DFT results

Task: estimate the transition-state theory on HSE06-D3(BJ)//r2SCAN+rVV10 result for the reaction O-H* + GeCl4 → O-GeCl3* + HCl on amorphous SiO2 with 4.1 OH per 100 Å² of surface (10 Pa gas pressure, 1.45 nm² cell) (remark: r2SCAN+rVV10 missed its lab check on sticking probabilities; a higher saddle may lie on the way; one patch of a glass that a learned potential made; the adsorbed and transition states count from slightly different forms of the surface; the slab has a lower form).
Answer: E_a(from adsorbed state, 250 °C) in the Arrhenius rate law 1.08 eV and log10 of the first-order rate constant for reaction of the adsorbed species, in s⁻¹, at 250 °C 1.1

Task: estimate the transition-state theory on HSE06-D3(BJ)//r2SCAN+rVV10 result for the reaction N-H* + hexyne → N-(hexyne·H)* (hexyne = 3-hexyne) on a-Si3N4 with 4.3 NH2/nm² and 4.3 NH/nm² (10 Pa gas pressure, 1.16 nm² cell) (remark: r2SCAN+rVV10 missed its lab check on sticking probabilities; its edge-sharing tetrahedra may be unusually reactive; one patch of a glass that a learned potential made; the slab has a lower form).
Answer: E_a(from adsorbed state, 250 °C) in the Arrhenius rate law 1.96 eV, log10 of the first-order rate constant for reaction of the adsorbed species, in s⁻¹, at 250 °C -7.8, log10 of the rate constant of the reverse reaction in s⁻¹ at 250 °C -13.2 and decadic logarithm of the reaction probability per incident molecule at 250 °C -17.7